Simulation summary

Within r2SCAN molecular dynamics, the recoil ejection of Mo from the surface of clean Mo(100) surface after addition of 5.1 N/nm² (θ = 0° kick along the outward normal to Mo, anchored by 9 Mo-Mo and 2 Mo-N bonds, 0.44 Å below the highest atom, 0.79 nm² cell, 0 K) (remark: this method missed its lab check on differences between elements' cohesive energies) is found to have a threshold recoil energy Eth of 7.39 eV and a ratio of threshold recoil energy to frozen-atom removal energy of 0.97.
The recoil ejection of NH2 from the surface of (100)-oriented TiN with 5.6 × 10¹⁴ hydrogen atoms/cm² added to its bare surface (NH₂ launched as a whole along the outward normal, its N having 2 bonds to surface Ti and lying 0.71 Å below the outermost atom, 0.71 nm² surface cell, T = 0 K) was studied in r2SCAN molecular dynamics (remark: not checked against measurements; the threshold for a recoil of one of its atoms alone could be quite different), where its threshold recoil energy Eth equals 3.93 eV and its ratio of threshold recoil energy to frozen-atom removal energy equals 0.97.
The recoil ejection of Br from the surface of initially clean a-HfO₂ carrying 7.5 HBr per square nanometre (kick along the outward normal to the Br atom, which has no covalent bonds to the surface and lies 2.23 Å below the highest atom, 1.19 nm² cell at 0 K) was studied in r2SCAN molecular dynamics (remark: not checked against measurements; it's an ion on the surface but leaves neutral, so this includes moving an electron; a learned potential made the glass), where its threshold recoil energy Eth equals 5.16 eV and its ratio of threshold recoil energy to frozen-atom removal energy equals 1.02.
Within r2SCAN molecular dynamics, the recoil ejection of AlF from the surface of initially bare Al(110), then modified (added F: 6.7 per nm²) (kick along the outward normal to the group AlF as a whole, which has 4 Al-F bonds to the surface and whose Al lies 1.64 Å below the highest atom, 0.90 nm² cell at 0 K) (remark: this method missed its lab check on differences between elements' cohesive energies; the threshold for a recoil of one of its atoms alone could be quite different) is found to have a threshold recoil energy Eth of 7.88 eV and a ratio of threshold recoil energy to frozen-atom removal energy of 1.17.